Simulation summary

Formula & Symmetry & System & lab value & Method & Remark & Result \\
\hline
LiAgCl2 & R-3m & (11-20) face, film 3.7 angstroms in thickness & - & PBE0@PBE & - & computed smallest direct gap 6.213 eV \\
C40 TaSi2 & P6422 & Ge substituting for Si, 16.7% Ge & - & PBEsol & - & lattice constant a 4.794 Å; lattice constant c 6.584 Å; mean distance from the doped site to its 14 nearest neighbours 2.861 Å; change in volume per atom 1.716 % \\
CuAl2-type chromium diantimonide & - & (101) face, film 8.5 angstroms in thickness & - & PBEsol & - & mean distance to the nearest neighbour 2.705 Å; distance between the film's outermost nuclei 6.990 Å; shortest distance between two atoms 2.674 Å \\
SrAl2Si2 & P-3m1 & neutral Sr-on-Al antisite, 45-atom cell & - & PBE+D4 & - & density of states within about 0.4 eV of the Fermi level 0.159 states/eV per atom \\
GeSi3C3Sn & P3m1 & (11-20) face, film 8.4 angstroms in thickness & - & PBE+D3 & - & density of states within about 0.2 eV of the Fermi level 0.274 states/eV per atom \\
ZrTa3Si2 & Pmc21 & neutral vacant Ta site (next to 4 Si, 7 Ta and 4 Zr), relative to the pure elements, supercell of 24 atoms & - & PBE & - & formation energy 3.1 eV \\
KAlMo2O8 & P-3m1 & - & - & HSE06@PBE & - & computed band gap 5.7 eV \\
ordered SrZr0.5Ti0.5O3 & P4/mmm & - & - & PBEsol & - & formation energy -3.3 eV/atom \\
Au2PbP2 & Cmcm & (110) surface, 12.7 Å film & - & LDA & - & work function 4.7 eV \\
Fe4Ni & C2/m & - & - & MEAM (force field) & without LO-TO splitting & highest zone-center phonon frequency 277 cm-1 \\
RhCuAg2 & Cmmm & - & - & PBEsol & - & density of states within about 0.4 eV of the Fermi level 0.658 states/eV per atom; highest zone-centre vibration of the computed cell 245.8 cm⁻¹; energy of mixing from RhCu3 and RhAg3 in the Cmmm structure 70.03 meV/atom; shear modulus (Hill average) 56.37 GPa; Young's modulus (Hill average) 151.8 GPa; Poisson's ratio (Hill average) 0.346 \\
Mo6SnS8 Chevrel phase & - & neutral H interstitial, 30-atom supercell & - & PBE & - & largest shift of a host atom 0.348 Å \\
TaNb2N3 & P-6m2 & - & - & PBEsol & - & formation energy -1.3 eV/atom \\
WS2 & - & neutral W vacancy in a sheet, 36-atom cell & - & PBEsol & - & electron affinity 5.4 eV \\
TiSnGeSiO8 & P1 & - & - & r2SCAN & doubtful: the cell and its end members may not have kept one structure & energy of mixing from Sn2GeSiO8 and Ti2GeSiO8 in the C2 structure 5.100 meV/atom \\
W2SSe3 & C2/m & sheet, 1 layer & - & PBE+D3(BJ) & - & cleavage energy 0.6 J/m2 \\
Ca4Mg3PbGe4 & P-43m & - & - & PBE & - & density 3.711 g/cm³; mean distance to the nearest neighbour 2.955 Å; lattice constant a 6.890 Å; mean distance from Mg to its 4 nearest neighbours 2.956 Å; mean distance from Pb to its 4 nearest neighbours 3.071 Å \\
scheelite-type lead(II) tungstate & I41/a & - & band gap = 3.9 eV (scheelite) & PBE0@PBE & - & computed band gap 5.1 eV \\
Sc2GaBAl4N8 & I-4m2 & - & - & revPBE & doubtful & hole mass (harmonic mean over directions) 2.532 m_e \\
indium monoiodide (InI) & Cmcm & sheet, 3-layer stack & - & rev-vdW-DF2 & - & electron affinity 3.4 eV \\
Sc2O3 & R-3 & (11-20) surface, 5.4 Å film & - & PBEsol & - & ionization energy 5.8 eV \\
BeGePAs & R3m & (11-20) face, film 7.6 angstroms in thickness & - & LDA & doubtful: it includes the strain energy of another functional's geometry & surface energy 1.0 J/m2 \\
ordered Sn0.25Si0.5Ge0.25O2 & P1 & - & - & HSE06@PBE & - & computed band gap 5.1 eV \\
chalcopyrite copper indium selenide & I-42d & (110) face, film 6.1 angstroms in thickness & - & r2SCAN & - & surface energy 0.4 J/m2 \\